Within optPBE-vdW, MgAlAsO (Pca2$_1$) is found to have an average electron effective mass of 0.18 m₀. VWRhAu (Pmmm) was studied in PBEsol, where its density ρ equals 15.32 g/cm³, its average nearest-neighbor distance ⟨d$_{NN}$⟩ equals 2.687 Å, its a equals 3.733 Å, its b-axis length equals 3.864 Å, its unit-cell edge length c equals 4.018 Å and its average distance from the Au site to its 12 nearest neighbors equals 2.739 Å. Within PET-OMat-S (machine-learned potential), CsCdSbCl$_6$ (P312) (remark: without LO-TO splitting) is found to have a highest Γ-point phonon frequency of 239 cm-1. Experiment gives unstrained IrO2 (rutile, P42/mnm) a highest zone-centre phonon of 752 cm⁻¹ (A1g, highest of Raman-active modes only, Raman scattering). Within PET-OMAD-S (machine-learned potential), IrO2 (P42/mnm) (+2% uniaxial strain along [100]) (remark: without LO-TO splitting) is found to have a highest Γ-point phonon frequency of 765 cm-1. AgGaTe2O8 (C2/m) was studied in HSE06 (remark: doubtful: it relaxed to a cell whose proportions differ from the given one's by over 8%), where its minimum optical phonon frequency ω$_{min}$ at the Γ point (imaginary modes negative) equals 35.32 cm-1. Within HSE06, AgCuAl$_4$ (P4/mcc) (remark: without LO-TO splitting) is found to have a highest Γ-point phonon frequency of 299 cm-1. Within HSE06, RbPCl3F (P1) is found to have a calculated min. direct gap of 5.115 eV, a Voigt–Reuss–Hill shear modulus of 1.60 GPa, a VRH Young's modulus of 4.34 GPa, a ν (Hill average) of 0.358, a longitudinal sound speed in the polycrystalline material of 1.859 km/s and a v$_t$ (polycrystal) of 0.875 km/s. Within r2SCAN, Rb$_2$NaRhI$_6$ (P-3m1) is found to have a mean high-frequency relative permittivity of 3.681 and a n$_{avg}$ (long-wavelength limit, mean over directions) of 1.919. Within r2SCAN, Ag$_2$HSeI (P2$_1$/m) is found to have a cell volume per atom of 25.1 A^3/atom. In experiments on CsBiS2 (β, CsSbS2 type, P21/c), the band gap is 1.43 eV. Within DD-r²SCANH, CsBiS$_2$ (R3m) is found to have a calculated min. direct gap of 2.522 eV. Cd4Zn3S5Te2 (R3m) (-1% biaxial strain in the (0001) plane) was studied in Stillinger-Weber (force field), where its cell volume per atom equals 24.5 A^3/atom. Bi$_2$Sb$_2$S$_2$TeSe$_3$ (Cm) was studied in r²SCAN+D3(BJ), where its cell volume per atom equals 28.4 A^3/atom. SnTe$_2$ (Fdd2) was studied in HSE06, where its calculated bandgap equals 1.61 eV. TaCrMn (Imma) was studied in PBEsol, where its B$_0$ equals 255 GPa. ZnYSn$_2$ (P4/mmm) was studied in HSEsol, where its calculated bandgap equals 0.00 eV. Within vdW-DF-cx, ScAgO2 (P63/mmc) (+0.5% biaxial strain in the (0001) plane) is found to have a cell volume per atom of 13.8 A^3/atom.